{"compound": "LaRuSn intermetallic", "space_group": "C2/m, No. 12", "method": "vdW-DF3-opt2", "density of states N(E) averaged over approximately EF ± 0.4 eV [states/eV per atom]": 0.524}
{"compound": "Pt2Ni5 intermetallic", "space_group": "C2/m, No. 12", "system": "(001) surface, 5.7 Å film", "method": "r2SCAN", "density of states N(E) averaged over approximately EF ± 0.2 eV [states/eV per atom]": 0.959, "spin polarization around the Fermi energy [%]": -67.69, "maximum local spin moment [Bohr magnetons]": 1.109}
{"compound": "SrHf3N4", "space_group": "P63/mmc", "system": "As substituting for N (6-fold site), 1 in 24", "method": "r2SCAN", "density of states N(E) averaged over approximately EF ± 0.4 eV [states/eV per atom]": 0.221}
{"compound": "HgZn2S3 (mercury zinc sulfide)", "space_group": "R3, No. 146", "system": "neutral antisite Zn on the Hg sublattice (ZnHg) (site 1 of 2), 24-atom cell, from the pure elements", "method": "r2SCAN", "E_form [eV]": -1.6}